Formula  Case  Method  Remark  Result
Zn-Te bond-breaking step in wet etching of ZnTe (modeled by the Zn(OH)(H$_{2}$O)$_{2}$-TeH cluster) by liquid water  3 further explicit waters, in pure water, hydrolysis  ωB97M-V/SMD//B3LYP-D4  this method missed its lab check; the vibrations don't confirm a saddle; includes the metal's uptake of water; the metal may hold too few waters  Gibbs energy of the activated complex for zinc–tellurium bond rupture minus that of the isolated reactants at 25 °C 43.1 kJ/mol
the aqueous oxidation of the Si-H bond of Si(SiH3)3-H (a cluster model of silicon) by H2O2 with HF  3 further explicit waters, etchant at 1 mol/L, its parts already together, one-step oxidation  r2SCAN-D4/SMD//B3LYP-D4  this method missed its lab check  ΔG(separated reactants → TS) at 25 °C with Si–O/H–O forming, Si–H/O–O breaking and 4 H transferring 103.9 kJ/mol
Sn-O bond-breaking step in wet etching of SnO$_{2}$ (modeled by the Sn(OH)$_{3}$-OSn(OH)$_{3}$ cluster) by liquid water  6 further explicit waters, in pure water, hydrolysis  ωB97M-V/C-PCM//B3LYP-D4  this method missed its lab check; includes the metal's uptake of water; the metal may hold too few waters; forms with a further bridge, which can be much lower, were left out  Gibbs energy of the activated complex for tin–oxygen bond rupture minus that of the isolated reactants at 25 °C -74.6 kJ/mol; Gibbs energy ΔG of the post-reactive complex relative to the reactants at infinite separation (25 °C) -98.8 kJ/mol
the aqueous oxidation of the Ge-H bond of Ge(GeH3)3-H (a cluster model of germanium) by H2O2 with NH3  3 further explicit waters, etchant at 1 mol/L, its parts already together, one-step oxidation  ωB97M-V/SMD//B3LYP-D4  this method missed its lab check; probably too high, as this functional overestimates saddles with a long O-O bond  transition-state Gibbs free energy relative to separated reactants, Ge-O and H-O formation, Ge-H and O-O cleavage and H transfer at 25 °C 146.7 kJ/mol
acid hydrolysis of the Hf–N bond by aqueous H$_{3}$O⁺ in the Hf(OH)$_{3}$-NHHf(OH)$_{3}$ cluster model of an oxidized hafnium nitride surface  3 further explicit waters, etchant at 1 mol/L, hydrolysis  r2SCAN-D4/SMD//B3LYP-D4  this method missed its lab check; the vibrations don't confirm a saddle; includes the metal's uptake of water; the metal may hold too few waters; forms with a further bridge, which can be much lower, were left out  Gibbs energy of the activated complex for hafnium–nitrogen bond rupture minus that of the isolated reactants at 25 °C -133.3 kJ/mol